{"compound": "LuPtAs", "space_group": "P63/mmc", "system": "Si substituting for As, 8.33% Si", "method": "hybrid DFT (HSE06)", "density of states N(E) averaged over approximately E_F ± 0.4 eV [states/eV per atom]": 0.220}
{"compound": "La₆CO₅", "space_group": "C2/m", "method": "DFT (r2SCAN)", "density of states N(E) averaged over approximately E_F ± 0.4 eV [states/eV per atom]": 0.374}
{"compound": "AgRhBa₂N", "space_group": "P4/mmm", "method": "LAK", "density of states N(E) averaged over approximately E_F ± 0.4 eV [states/eV per atom]": 0.422}
{"compound": "Ni₄Pt₄Co", "space_group": "I4/mmm", "system": "Fe atom occupying a Ni lattice site, 1 of 12 replaced", "method": "DFT (PBEsol)", "density of states N(E) averaged over approximately E_F ± 0.4 eV [states/eV per atom]": 1.294, "spin polarisation in the vicinity of the Fermi level [%]": -45.97, "total spin moment m_s of the cell [Bohr magnetons]": 20.61, "maximum local spin moment [Bohr magnetons]": 2.990}
{"compound": "Mo₆NbTaTi", "space_group": "Fmm2", "system": "Hf atom occupying a Nb lattice site, 1 of 4 replaced", "method": "r2SCAN+SOC", "density of states N(E) averaged over approximately E_F ± 0.4 eV [states/eV per atom]": 0.709}
{"compound": "Pd₁₄VMg", "space_group": "P4/mmm", "system": "neutral Pd vacancy defect (site 2 of 5), calculated in a cell of 32 atoms", "method": "DFT (r2SCAN)", "density of states N(E) averaged over approximately E_F ± 0.4 eV [states/eV per atom]": 1.091, "spin polarisation in the vicinity of the Fermi level [%]": 22.85, "total spin moment m_s of the cell [Bohr magnetons]": 0.190, "maximum local spin moment [Bohr magnetons]": 1.730}
{"compound": "MoNbSi₂C₄", "space_group": "P3m1", "system": "Al atom occupying a Mo lattice site, 1 of 4 replaced", "method": "DFT (r2SCAN)", "density of states N(E) averaged over approximately E_F ± 0.4 eV [states/eV per atom]": 0.400}
{"compound": "purple plague (AuAl2)", "space_group": "Fm-3m", "system": "Ge substituting for Au, 1 in 8", "method": "MVS", "density of states N(E) averaged over approximately E_F ± 0.4 eV [states/eV per atom]": 0.216}
{"compound": "ordered Sn₀.₁Si₀.₄Ge₀.₅", "space_group": "R3m", "system": "neutral Ge vacancy defect (site 2 of 5), calculated in a cell of 30 atoms", "method": "DFT (PBEsol)", "remark": "doubtful: it relaxed to a cell whose proportions differ from the given one's by over 8%", "density of states N(E) averaged over approximately E_F ± 0.4 eV [states/eV per atom]": 0.211}
{"compound": "NiHfSc", "space_group": "Pnma", "method": "DFT (PBEsol)", "density of states N(E) averaged over approximately E_F ± 0.4 eV [states/eV per atom]": 0.764, "shear modulus (VRH average) [GPa]": 39.27, "aggregate Young's modulus Y (VRH) [GPa]": 105.2, "ν_H": 0.339, "longitudinal sound velocity v_l (polycrystalline) [km s⁻¹]": 4.317, "transverse wave speed c_T in a polycrystalline solid [km s⁻¹]": 2.128}
{"compound": "AlNiLa", "space_group": "P2₁/c", "method": "DFT (PBEsol)", "density of states N(E) averaged over approximately E_F ± 0.4 eV [states/eV per atom]": 0.631}
{"compound": "SnCu₃Pt₄", "space_group": "I4/mmm", "method": "hybrid DFT (HSE06)", "density of states N(E) averaged over approximately E_F ± 0.4 eV [states/eV per atom]": 0.256}
{"compound": "In₂S", "space_group": "R-3m", "system": "Tl atom occupying an In lattice site (3-fold site), 1 of 16 replaced", "method": "DFT (PBEsol)", "density of states N(E) averaged over approximately E_F ± 0.4 eV [states/eV per atom]": 0.338}
{"compound": "Ni5InP", "space_group": "P4/mmm", "system": "Co substituting for Ni (12-fold site), 1 in 20", "method": "r2SCAN+rVV10", "density of states N(E) averaged over approximately E_F ± 0.4 eV [states/eV per atom]": 0.548}
{"compound": "Mo₃Sc₁₅N₁₆F₂", "space_group": "P1", "system": "large pair separation", "method": "DFT (PBEsol)", "density of states N(E) averaged over approximately E_F ± 0.4 eV [states/eV per atom]": 0.307, "defect pairing energy (negative when pairing is favourable) [eV]": 0.143}
{"compound": "Ti3FeIr2", "space_group": "P4/mmm", "method": "v2-sregTM", "density of states N(E) averaged over approximately E_F ± 0.4 eV [states/eV per atom]": 0.771}
{"compound": "Y6Zn5Sn", "space_group": "C2/m", "system": "Ni substituting for Zn (site 2 of 3), 1 in 10", "method": "DFT (r2SCAN)", "density of states N(E) averaged over approximately E_F ± 0.4 eV [states/eV per atom]": 0.646}
{"compound": "Al₃NiCo₂", "space_group": "P4/mmm", "system": "neutral Al vacancy defect (next to 4 Co and 4 Ni), calculated in a cell of 24 atoms", "method": "hybrid DFT (HSE06)", "density of states N(E) averaged over approximately E_F ± 0.4 eV [states/eV per atom]": 0.249}
{"compound": "AuSnBi2", "space_group": "P4/nmm", "system": "Sb substituting for Bi (5-fold site), 1 in 16", "method": "HSE03", "density of states N(E) averaged over approximately E_F ± 0.4 eV [states/eV per atom]": 0.494}
{"compound": "Ni₃Co₃Mn", "space_group": "P6₃/m", "method": "DFT (r2SCAN)", "density of states N(E) averaged over approximately E_F ± 0.4 eV [states/eV per atom]": 0.857, "spin polarisation in the vicinity of the Fermi level [%]": -61.34, "maximum local spin moment [Bohr magnetons]": 3.466}
{"compound": "Zr2Ta2MoC5", "space_group": "C2/m", "system": "P substituting for C (next to 6 Ta), 1 in 15", "method": "DFT (PBEsol)", "density of states N(E) averaged over approximately E_F ± 0.4 eV [states/eV per atom]": 0.285}
{"compound": "Al₅CoSc₃", "space_group": "Amm2", "system": "neutral Al vacancy defect (6-fold site), calculated in a cell of 36 atoms", "method": "hybrid DFT (HSE06)", "density of states N(E) averaged over approximately E_F ± 0.4 eV [states/eV per atom]": 0.451}
{"compound": "In₄CuMg", "space_group": "I4/mcm", "system": "neutral Cu vacancy defect, calculated in a cell of 24 atoms", "method": "mBEEF", "density of states N(E) averaged over approximately E_F ± 0.4 eV [states/eV per atom]": 0.337}
{"compound": "AgBa₂", "space_group": "P-3m1", "system": "Li atom occupying an Ag lattice site, 1 of 9 replaced", "method": "HSE03", "density of states N(E) averaged over approximately E_F ± 0.4 eV [states/eV per atom]": 1.040}